Simulation summary

We ran CHGNet 0.3.0+D3(BJ) (machine-learned potential) on zinc selenide (space group P3m1) and found that its frequency of the lowest Γ-point optical mode (negative values denote imaginary frequencies) is 15.09 1/cm.
We ran DFT (LDA) on rhombohedral BaTiO3 (space group R3m) (+0.5% uniaxial strain along [11-20]) and found that its E(ε) − E(0) is 0.212 meV/atom and its uniaxial stress σ (positive in tension) is 1.053 GPa.
When intermetallic Ta3W2Co (space group P4/mmm) is calculated with hybrid DFT (HSE06), the V/N is 15.9 Å^3/atom.
We ran r2SCAN+SOC on intermetallic Pd5In (space group R32) (constrained to the Ag5In lattice) and found that its electronic DOS in a window of about ±0.2 eV centered on the Fermi energy is 0.894 states/eV per atom.
When intermetallic Y2Ag3 (space group I4/mmm) is calculated with DFT (r2SCAN), the lattice parameter a is 3.664 Å, the lattice parameter c is 16.64 Å, the crystallographic density Dx is 7.457 g cm⁻³, the mean nearest-neighbour distance is 3.038 Å and the mean bond length at the Y site for 14-fold coordination is 3.302 Å.
We ran HSE06+BSE on BaB2GeO6 (space group R-3) and found that its binding energy of the lowest Q = 0 exciton is 1.039 eV and its refractive index at 589 nm including excitonic effects is 1.857.
We ran Stillinger-Weber (force field) on Zn2SeTe (space group R3m) (+1% (0001) biaxial strain) and found that its V/N is 25.9 Å^3/atom.
When intermetallic PdAg5 (space group Cmmm) (+0.8% (100) biaxial strain) is calculated with hybrid DFT (HSE06) (remark: without LO-TO splitting), the highest optical phonon frequency at Γ is 161 1/cm.
When cadmium zinc sulfide (CdZnS2) (space group R3m) (-2.4% strain along the [0001] axis, no transverse cell relaxation) is calculated with DFT (r2SCAN), the mean nearest-neighbour distance is 2.364 Å, the d_min(Zn–first shell) is 2.296 Å and the first-shell Zn bond distance (max.) is 2.382 Å.
When scandium palladium antimonide (ScPd5Sb) (space group P4/mmm) is calculated with r2SCAN+D3(BJ), the ΔEf is -0.73 eV atom⁻¹.
When zirconium cobalt silicide (Zr2CoSi2) (space group Immm) (constrained to the Zr2PdSi2 lattice) is calculated with r2SCAN+rVV10, the electronic DOS in a window of about ±0.2 eV centered on the Fermi energy is 0.657 states/eV per atom.
We ran revTPSS on Hf2NS (space group P63/mmc) and found that its electronic DOS in a window of about ±0.2 eV centered on the Fermi energy is 0.396 states/eV per atom.